Simulation summary

We ran MACE-MPA-0 (machine-learned potential) on NaCd2GaO4 [I-42m, #121] and found that its shear modulus (VRH average) is 24.02 GPa, its E_VRH is 65.31 GPa, its elastic stiffness c11 is 118.1 GPa, its elastic stiffness c12 is 65.22 GPa, its elastic stiffness c13 is 72.09 GPa and its elastic stiffness c33 is 74.30 GPa.
We ran EAM (force field) on Ti2PtAl3 [P6_3/mmc, #194] (remark: doubtful: it relaxed to a cell whose proportions differ from the given one's by over 8%) and found that its shear modulus (VRH average) is 21.31 GPa, its E_VRH is 59.64 GPa, its elastic stiffness c11 is 130.0 GPa, its elastic stiffness c12 is 78.87 GPa, its elastic stiffness c13 is 85.36 GPa and its elastic stiffness c33 is 132.4 GPa.
When Cd3AsCl2Br [Pm, #6] is calculated with MACE-MPA-0 (machine-learned potential), the shear modulus (VRH average) is 6.37 GPa, the E_VRH is 16.99 GPa, the ν (Hill average) is 0.334, the longitudinal wave speed c_L in a polycrystal is 2.598 km s⁻¹, the speed of sound (shear waves, polycrystal) is 1.297 km s⁻¹ and the Debye temperature from elastic constants is 132.1 K.
When Ag2ZrSe3 [Cmc2_1, #36] is calculated with MACE-MPA-0 (machine-learned potential), the shear modulus (VRH average) is 7.20 GPa, the E_VRH is 19.22 GPa, the ν (Hill average) is 0.334, the longitudinal wave speed c_L in a polycrystal is 2.312 km s⁻¹, the speed of sound (shear waves, polycrystal) is 1.154 km s⁻¹ and the Debye temperature from elastic constants is 127.2 K.
We ran EAM (force field) on MoCo2Al [Fm-3m, #225] and found that its shear modulus (VRH average) is 34.35 GPa, its E_VRH is 95.12 GPa, its elastic stiffness c11 is 153.3 GPa, its elastic stiffness c12 is 129.4 GPa, its elastic stiffness c44 is 67.25 GPa and its ν (Hill average) is 0.385.
We ran PET-OMAD-S (machine-learned potential) on Rb2GeBr2I2 [I4/mmm, #139] and found that its shear modulus (VRH average) is 6.39 GPa, its E_VRH is 16.90 GPa, its elastic stiffness c11 is 39.89 GPa, its elastic stiffness c12 is 7.26 GPa, its elastic stiffness c13 is 5.96 GPa and its elastic stiffness c33 is 26.86 GPa.
When Cs2NiF5 [P4/mmm, #123] is calculated with PBEsol, the shear modulus (VRH average) is 14.49 GPa, the E_VRH is 36.54 GPa, the maximum phonon frequency at Γ (simulation cell) is 573.0 cm^-1, the largest on-site spin moment is 0.586 Bohr magnetons, the ν (Hill average) is 0.261 and the longitudinal wave speed c_L in a polycrystal is 3.239 km s⁻¹.
We ran PET-OMAD-S+D3(BJ) (machine-learned potential) on Zr3Hf2S7Se3 [P3m1] and found that its shear modulus (VRH average) is 32.68 GPa, its E_VRH is 79.51 GPa, its elastic stiffness c11 is 127.9 GPa, its elastic stiffness c12 is 25.49 GPa, its elastic stiffness c13 is 18.16 GPa and its elastic stiffness c33 is 64.65 GPa.
We ran MACE-MPA-0 (machine-learned potential) on DyPdCu3Au [R3m, #160] and found that its shear modulus (VRH average) is 37.55 GPa, its E_VRH is 100.8 GPa, its elastic stiffness c11 is 154.0 GPa, its elastic stiffness c12 is 85.33 GPa, its elastic stiffness c13 is 80.92 GPa and its elastic stiffness c33 is 153.2 GPa.
We ran PET-OMat-S (machine-learned potential) on BaAg2AlSe4 [I222, #23] and found that its shear modulus (VRH average) is 11.21 GPa, its E_VRH is 30.65 GPa, its ν (Hill average) is 0.367, its longitudinal wave speed c_L in a polycrystal is 3.141 km s⁻¹, its speed of sound (shear waves, polycrystal) is 1.439 km s⁻¹ and its Debye temperature from elastic constants is 161.6 K.
When Nb3Cr3Ge2 [R32, #155] is calculated with PET-OMat-S (machine-learned potential), the shear modulus (VRH average) is 76.52 GPa, the E_VRH is 201.7 GPa, the elastic stiffness c11 is 286.0 GPa, the elastic stiffness c12 is 141.6 GPa, the elastic stiffness c13 is 131.0 GPa and the elastic stiffness c33 is 285.6 GPa.
We ran PET-OMat-S (machine-learned potential) on FeMn2PtNi4 [Pmmm] (remark: not the ground state) and found that its shear modulus (VRH average) is 72.24 GPa, its E_VRH is 181.7 GPa, its ν (Hill average) is 0.258, its longitudinal wave speed c_L in a polycrystal is 4.645 km s⁻¹, its speed of sound (shear waves, polycrystal) is 2.655 km s⁻¹ and its Debye temperature from elastic constants is 382.9 K.
We ran PBEsol on Ca2GeO4 [I4/mmm] (at 16 GPa) and found that its shear modulus (VRH average) is 110.8 GPa, its E_VRH is 284.4 GPa, its elastic stiffness c11 is 377.5 GPa, its elastic stiffness c12 is 108.5 GPa and its elastic stiffness c13 is 147.1 GPa.
When Ti3Nb3Ge4 [Amm2, #38] is calculated with SevenNet-l3i5 (machine-learned potential), the shear modulus (VRH average) is 62.75 GPa, the E_VRH is 164.0 GPa, the ν (Hill average) is 0.306, the longitudinal wave speed c_L in a polycrystal is 5.637 km s⁻¹, the speed of sound (shear waves, polycrystal) is 2.978 km s⁻¹ and the Debye temperature from elastic constants is 387.5 K.
We ran PET-OMat-S (machine-learned potential) on W4Ta3ReSn4 [Amm2, #38] and found that its shear modulus (VRH average) is 44.36 GPa, its E_VRH is 119.1 GPa, its ν (Hill average) is 0.343, its longitudinal wave speed c_L in a polycrystal is 3.711 km s⁻¹, its speed of sound (shear waves, polycrystal) is 1.815 km s⁻¹ and its Debye temperature from elastic constants is 223.9 K.
We ran PET-OMat-S (machine-learned potential) on Hf3Co4Ga [P4/mmm] and found that its shear modulus (VRH average) is 65.20 GPa, its E_VRH is 170.2 GPa, its elastic stiffness c11 is 227.7 GPa, its elastic stiffness c12 is 96.70 GPa, its elastic stiffness c13 is 107.5 GPa and its elastic stiffness c33 is 235.6 GPa.